bixbyite In2O3 (Ia-3), Mg on In's site, charge 0, spin 1/2, on the In site with 6 O at a mean 2.19 Å, about C2 symmetry, nucleus: In with 6 O at 2.17 to 2.23 Å, 4.74 Å from the atom with the most spin, mean of 2 alike by PBEsol on HSE06 geometries (remark: a lower, rearranged state exists; the isotropic part lacks core polarization) -> isotropic part of the ¹¹⁵In hyperfine interaction -10.1 MHz, ¹¹⁵In dipolar hyperfine coupling T (A∥ = A_iso + 2T) 0.45 MHz
monoclinic indium gallium zinc oxide (P2/m, No. 10), V(In) center, Ga and Zn ordered in rows, charge -1, spin 1, on the In site with 6 O at a mean 2.19 Å, about C2h symmetry, nucleus: In with 6 O at 2.12 to 2.28 Å, 3.98 Å from the atom with the most spin, mean of 2 alike by DD-PBE0 on HSE06 geometries (remark: this charge is never the stable one; the isotropic part lacks core polarization) -> isotropic part of the ¹¹⁵In hyperfine interaction -2.87 MHz, ¹¹⁵In dipolar hyperfine coupling T (A∥ = A_iso + 2T) -0.13 MHz